r²SCAN run on InGaZnO4 in the amorphous phase, O atom (bonded to 3 In and 1 Zn; 3.28 Å from the defect) at an O vacancy holding one H (charge +1; as H on metal; the missing O was bonded to 1 Ga and 3 Zn; nearest metals Zn at 1.8 Å, Zn at 1.9 Å, Zn at 2.6 Å, Ga at 3.0 Å and In at 3.4 Å) (remark: not checked against measurements; a learned potential made the glass; without the cell's charged background, about 0.2 eV higher per unit of positive charge; with the core hole its sign may differ) finished: initial-state O 1s binding-energy shift (relative to its element's mean in the defect-free film) = 0.05 eV, initial-state O 1s binding-energy shift (relative to the same atom without the defect) = 0.02 eV